[B(C<sub>2</sub>H<sub>3</sub>O<sub>2</sub>)(OH)<sub>2</sub>] dissolved in water, trigonal planar, singlet, ligand bound by 1 carboxyl O; ligand, in any protonation state: acetate | B3LYP-D4/C-PCM with no outer waters | B–O(carboxyl) distance: 1.412 Å | r(B-OH): 1.358 Å